First-principles data

| Crystal | System | Functional | Remark | Length of the Ga–H bond [Å] | Distance from Ga to its nearest bonded N neighbour [Å] | Largest bonded Ga–N distance [Å] |
|---|---|---|---|---|---|---|
| clean GaN(10-10) surface | surface Ga atom (bonded to H and 3 N; 0.1 Å above the adsorbate-free surface's top heavy atom; one of 2 alike) beside reacted Si2H6 (split into H4Si2 (on N) and 2 × H (on Ga)), coverage 1.01 per nm² | r²SCAN+rVV10 | other products may be lower | 1.55 | 1.94 | 2.04 |